DFT results

* As$_2$Se$_3$ in non-crystalline form, one triplet O2 molecule, closest guest–host pair O···As at 2.74 Å, in one cell's bottleneck centred 1.95 Å from the nearest atom of the glass without the guest: PBE0-D3(BJ) on r2SCAN+rVV10 geometries (remark: not checked against measurements; a learned potential made the glass; the search can miss sites where the gas takes an electron or reacts; the top is approximate, as no saddle converged) activation energy for permeation, from the gas phase to the top of the easiest path through the glass 0.79 eV, E$_{TS}$ − E$_{min}$ for diffusion (TS: highest point of the easiest path through the glass, min: lowest-energy site) 0.88 eV